Task: estimate the DFT (PBEsol) result for cubic perovskite lanthanum aluminium oxide.
Answer: formation enthalpy -3.40 eV per atom
Experimentally, LaAlO3 (perovskite, R-3c) has a formation enthalpy of -1801.6 kJ/mol (298 K).

Q: What does vdW-DF-cx give for Cu₈Co (space group I4/mmm, no. 139)?
A: The N(E) within ~0.2 eV of EF is 0.718 states/eV per atom, the spin polarisation of the electronic states near the Fermi level is -59.01 % and the max. atomic spin moment ms is 1.181 μB.

Task: estimate the DFT (r2SCAN) result for titanium orthosilicate (space group I4̄, no. 82).
Answer: formation enthalpy -3.13 eV per atom

Q: What does PBEsol+D3(BJ) give for BeSiAs₂ (space group Pna2₁, no. 33)?
A: The calculated VBM–CBM gap is 0.83 eV.

Task: estimate the PET-OMat-S (machine-learned potential) result for MgY₂SnN₄ (space group I4̄2m, no. 121).
Answer: K0 104 GPa

Task: estimate the hybrid DFT (HSE06) result for In₇PAs₆ (space group R3m, no. 160) (P = 2 GPa).
Answer: calculated VBM–CBM gap 0.68 eV

Q: What does MACE-MPA-0 (machine-learned potential) give for Sn3Pb3Si2 (space group P3m1)?
A: The formation enthalpy is 0.26 eV per atom.

Task: estimate the HISS result for MgY₂Rh (space group P4/mmm, no. 123).
Answer: softest optical mode frequency at q = 0 (negative if unstable) 87.56 cm⁻¹

Task: estimate the DFT (PBEsol) result for CaTlAlS₄ (space group Cmcm, no. 63) (at the lattice parameters of CaInAlS₄).
Answer: calculated smallest direct gap 0.798 eV

Task: estimate the HSE06+D3(BJ) result for IrSnSe₄ (space group C2/m, no. 12) ((100) biaxial strain, ε = -0.8%).
Answer: N(E) within ~0.2 eV of EF 0.399 states/eV per atom, energy difference ΔE with respect to the unstrained lattice 1.585 meV per atom and mean in-plane stress (negative in compression) -1.455 GPa

Task: estimate the hybrid DFT (HSE06) result for ilmenite-type sodium manganese trichloride ((112̄0) biaxial strain, ε = -3%).
Answer: total magnetic moment per atom 1.00 μ_B/atom

Task: estimate the hybrid DFT (HSE06) result for MgZn₃S₂Te₂ (space group C2, no. 5) (under uniaxial strain of +0.8% in the [100] direction).
Answer: calculated smallest direct gap 2.618 eV, energy difference ΔE with respect to the unstrained lattice 0.275 meV per atom and stress along the uniaxial loading direction (positive for tension) 0.444 GPa

Task: estimate the PBEsol+SOC result for InAg₄Sn (space group C2/m, no. 12).
Answer: N(E) within ~0.2 eV of EF 0.296 states/eV per atom

Task: estimate the DFT (r2SCAN) result for ZnTaPt₂ (space group Pmm2, no. 25).
Answer: dimensionless electron–phonon coupling λel-ph 0.699 and electron mean free path at 300 K 3.819 nm

Q: What does DFT (LDA) give for PbCdTe₂ (space group P3m1, no. 156) (remark: doubtful)?
A: The electron effective mass is 0.33 m_0.

Task: estimate the DFT (PBEsol) result for Hf₃ZrCN₃ (space group Pm3̄m, no. 221) ((110) biaxial strain, ε = +0.8%).
Answer: average volume per atom 11.8 A^3/atom